Computed values

[r²SCAN] a-InGaZnO4 (low density, 5.53 g/cc), O vacancy (charge +1; the missing O was bonded to 2 In and 2 Ga; nearest metals Ga at 1.9 Å, In at 2.1 Å, Ga at 2.5 Å, In at 2.6 Å and Ga at 3.4 Å) (remark: not checked against measurements; a learned potential made the glass; this form is never the stable one in HSE06): In, Ga and H hyperfine-induced ESR width (SD of the full spectrum about its centre) = 115.4 mT, rms EPR linewidth ΔB_rms (whole pattern, In, Ga and H hyperfine structure, top-contributing nucleus left out) = 61.7 mT, normalized participation ratio of the spin density (~170-atom cell) = 0.051